Task: estimate the r2SCAN+rVV10 result for NiPTe (space group No. 60).
Answer: states at Fermi level with spin-orbit coupling 0.27 per eV per atom

Task: estimate the r2SCAN result for TiMo₂CoP₄ (space group No. 164).
Answer: mean Bader charge (Ti) 1.42 e, mean Bader charge (Mo) 0.86 e, mean Bader charge (Co) 0.19 e and mean Bader charge (P) -0.84 e

Task: estimate the r2SCAN result for Sr₃Ir₂As₄ (space group No. 12).
Answer: permittivity at 633 nm (ε1) -0.36 and permittivity at 633 nm (ε2) 12

Q: What does r2SCAN give for Pd₅Te₂ (space group No. 15)?
A: The electrons per atom (filled shells, Pd 4d) is 9.3, the band centre from the Fermi level (filled shells, Pd 4d) is -2.76 eV, the electrons per atom (filled shells, Te 5s) is 1.7, the band centre from the Fermi level (filled shells, Te 5s) is -12.43 eV, the electrons per atom (filled shells, Te 5p) is 3.9 and the band centre from the Fermi level (filled shells, Te 5p) is -4.79 eV.

Task: estimate the r2SCAN shifted to the HSE06 gap result for LaP₅O₁₄ (space group No. 1).
Answer: refractive index at long wavelengths 1.57, electronic permittivity 2.47, refractive index at 589 nm 1.58, birefringence at long wavelengths 0.018, birefringence at 589 nm 0.019 and Abbe number 81

Q: What does r2SCAN give for VBe₁₂ (space group No. 139)?
A: The nearest neighbours (Be–Be) is 2.07 Å and the nearest neighbours (V–Be) is 2.52 Å.

Q: What does r2SCAN give for W₄FeIr₅ (space group No. 123)?
A: The bulk modulus is 336 GPa.

Q: What does r2SCAN+rVV10 give for GaBr₂ (space group No. 52)?
A: The mean Bader charge (Ga) is 1.06 e and the mean Bader charge (Br) is -0.53 e.

Q: What does r2SCAN + SOC give for C₆H₁₀N₈O₁₂Sr (space group No. 15)?
A: The r2SCAN gap with the coupling is 2.23 eV.

Task: estimate the r2SCAN result for Ti₄ZnGaN₂ (space group No. 187).
Answer: shear modulus 113 GPa, Young's modulus 275 GPa, Poisson ratio 0.22, density 5.69 g/cm³, hydrostatic bulk modulus 162 GPa and universal anisotropy index 0.05

Q: What does r2SCAN give for Ca₃ZnO₄ (space group No. 31)?
A: The electron density of states mass is 0.43 m_e, the effective density of conduction states at 300 K is 7e+18 per cm³, the distance to the next conduction band is 1.80 eV, the hole mass is 2.2 m_e, the hole density of states mass is 11 m_e and the effective density of valence states at 300 K is 8.7e+20 per cm³.

Q: What does r2SCAN give for Ca₃PdAg₂ (space group No. 65)?
A: The mean Bader basin volume (Ca) is 14.6 Å³, the mean Bader basin volume (Pd) is 33.2 Å³ and the mean Bader basin volume (Ag) is 33.0 Å³.

Q: What does r2SCAN give for Ca₃Cu₆Ga₂ (space group No. 229)?
A: The mean Bader charge (Ca) is 1.30 e, the mean Bader charge (Cu) is -0.44 e and the mean Bader charge (Ga) is -0.54 e.

Q: What does r2SCAN give for RhAu₂Zn (space group No. 123)?
A: The unscreened plasma energy of free electrons is 5.59 eV, the least unscreened plasma energy over polarisations is 5.32 eV, the plasmonic quality −ε1/ε2 at 633 nm is 0.07, the sunlight absorbed by an opaque piece is 39 %, the daylight through a 10 nm film is 27 % and the width of hyperbolic range is 0.00 eV.

Q: What does r2SCAN+rVV10 give for Rb₂CeSb₂O₆ (space group No. 12)?
A: The hole mass (at 7° from the normal to the ab plane) is 1.3 m_e, the hole mass (along b) is 2.7 m_e and the hole mass (at 7° from a) is 5.6 m_e.

Task: estimate the r2SCAN result for GdYbCd₂ (space group No. 225).
Answer: mean Bader charge (Gd) 1.26 e, mean Bader charge (Yb) 1.25 e and mean Bader charge (Cd) -1.26 e